Calculated properties

C8H10N6O2 in P2_1/c by r2SCAN+rVV10 => calculated band gap 2.58 eV
Ga2VCl8 in C2/c by HSE06 => calculated band gap 3.80 eV
NpLa3Rb4Se8 in R-3m by HSE06 => calculated band gap 2.07 eV
Zn3IrLa2 in Cm by r2SCAN => calculated band gap 0.00 eV